Simulation summary

[DFT (PBE)] Al8C3Si3 in Cm, +1% equibiaxial strain in (001): density of states within about 0.4 eV of the Fermi energy = 0.189 states/eV per atom, average in-plane stress (tensile positive) = 1.865 GPa
[GFN1-xTB (tight binding)] Ga6P4AsSb in Cm: elastic-constant Debye temperature TD = 323.0 K
[DFT (PBEsol)] Al2AsSb in P3m1: lowest q = 0 optical phonon frequency ν_opt (minus sign if imaginary) = 33.67 cm⁻¹
[DFT (PBE)] PdAu2Cu3Sn2 in Pm: enthalpy of formation = -0.11 eV per atom
[DFT (PBE)] WCrN2 in P3m1: atomic volume = 11.2 Å³/atom
[SevenNet-l3i5 (machine-learned potential)] V6FePt in Pm-3: lowest q = 0 optical phonon frequency ν_opt (minus sign if imaginary) = 111.2 cm⁻¹
[HSE06@PBE] Sn2Hf2S7Se in P3m1: computed direct gap Eg,dir = 1.949 eV
[DFT (PBEsol)] VNb3N4 in R-3m, at 15 GPa: density of states within about 0.2 eV of the Fermi energy = 0.547 states/eV per atom
[SevenNet-l3i5 (machine-learned potential)] Ti6GaAs in P-6m2, +2% equibiaxial strain in (0001): strain energy per atom = 5.846 meV per atom, average in-plane stress (tensile positive) = 2.800 GPa
[LAK] Nb6CN2 in P-31m, P-31m order with 33% unlike pairs (remark: doubtful: it includes the strain energy of another functional's geometry): enthalpy of formation = -0.87 eV per atom
[PET-OMat-S (machine-learned potential)] GeSi7 in Amm2: Voigt–Reuss–Hill shear modulus = 58.45 GPa, VRH Young's modulus = 142.3 GPa, Voigt-Reuss-Hill Poisson ratio ν_VRH = 0.217, empirically estimated Vickers hardness = 8.826 GPa, longitudinal wave speed cL in a polycrystal = 7.753 km/s, polycrystalline transverse sound velocity = 4.661 km/s
[DFT (PBE)] Hg4Sb in R-3m, external pressure of 3 GPa: density of states within about 0.2 eV of the Fermi energy = 0.366 states/eV per atom